DFT results

optB88-vdW//rev-vdW-DF2 run on reaction CCHCHCHCC* + O* → CCCHCHCC* + OH* on the Rh(100) surface (remark: the same calculation in rev-vdW-DF2 missed its lab check) finished: activation barrier from the separately adsorbed reactants = 1.55 eV